First-principles data

## orthorhombic GaNbSi (Cmcm), gap: HSE06
Meep, on r2SCAN+D4 results
two-pitch best-focus delta of the mask: 7.8 nm
dense-line contrast of the mask: 91.4 %